barium scandium oxide (Ba2Sc2O5) (Ima2), temperature: 300, carriers: electrons, doping: 19 by r2SCAN → longitudinal elastic stiffness given to AMSET 175 GPa